Formula & Symmetry & System & Theory & Result \\
\hline
Al₃CuTi₂ & P3m1 & - & MACE-MPA-0 (machine-learned potential) & arithmetic mean of the Voigt and Reuss shear moduli 33.78 GPa; Young's modulus E in the Hill approximation 90.52 GPa; c11 118.0 GPa; c12 80.89 GPa; c13 66.74 GPa; c33 197.0 GPa \\
NbAg₃S₄ & P4̄3m & Zn atom occupying an Ag lattice site, 1 in 12 & r2SCAN+D3(BJ)-ATM & substitution energy E_sub -0.08 eV \\